{"formula": "bare W(110)", "case": "Co atom (in C11H10Co2O5; bonded to 4 C and Co, and to 2 W of the surface) of the adsorbed product of the step CCTBA → CO* + C11H10Co2O5* (CCTBA dissociates at its Co-C bond), coverage 0.88 per nm²", "xc": "RPBE ΔSCF on r2SCAN+rVV10 geometries", "remark": "its lab check passed, but had no case like this; its calibration, in a metal, may not carry over; the product may have lower forms; less sure for a transition metal in a compound", "core-level Co 2p3/2 binding energy (from the Fermi level, calibrated to one measured line) [eV]": 778.94}
{"formula": "adsorbate-free CoSi2(111) cut to expose an intact Si-Co-Si sandwich layer", "case": "surface Co atom (bonded to 7 Si, and to W of the adsorbate; 0.7 Å below the adsorbate-free surface's top heavy atom) beside intact adsorbed WOCl4, at a coverage of 0.91/nm²", "xc": "PBEsol ΔSCF on r2SCAN+rVV10 geometries", "remark": "its lab check passed, but had no case like this; partly dissociated, with a bond stretched by over 18%; its calibration, in a metal, may not carry over; at best metastable, as a reacted form is lower", "core-level Co 2p3/2 binding energy (from the Fermi level, calibrated to one measured line) [eV]": 778.58}
{"formula": "adsorbate-free Co (0001) facet", "case": "surface Co atom (bonded to 9 Co, and to O of the adsorbate; 0.1 Å above the adsorbate-free surface's top heavy atom; one of 2 alike) beside intact adsorbed EtCOOH, at a coverage of 1.19/nm²", "xc": "RPBE ΔSCF on r2SCAN+rVV10 geometries", "remark": "its lab check passed, but had no case like this; its calibration, in a metal, may not carry over; about the mean of a spin-split line", "core-level Co 2p3/2 binding energy (from the Fermi level, calibrated to one measured line) [eV]": 778.04}